Compound  Symmetry  Case  Method  Remark  Highest zone-center phonon [cm-1]
Ge₅Si  Imm2  -2% uniaxial strain along [100]  PBEsol  without LO-TO splitting  394
Zr₄CSb₄  I4/mmm  -  PET-OMAD-S (machine-learned potential)  without LO-TO splitting  352
ordered In₀.₅Al₀.₅P₀.₅As₀.₅  Pmm2  on the lattice of InGaPAs  MACE-MPA-0 (machine-learned potential)  without LO-TO splitting  371
zircon-type ScPO4  I41/amd  -0.5% biaxial strain in the (001) plane  PBEsol  without LO-TO splitting  1058